crystal	symmetry	system	functional	result
Al3Ag	P4/mmm	neutral aluminum interstitial, under -1% of biaxial strain in the (001) plane, 32-atom cell	TPSS	density of states N(E) averaged over approximately E_F ± 0.4 eV 0.307 states/eV per atom
NiSi2	I4/mcm	neutral Si vacancy, under +0.8% of biaxial strain in the (001) plane, 24-atom cell, Si-rich	PBEsol	ΔE_f 0.57 eV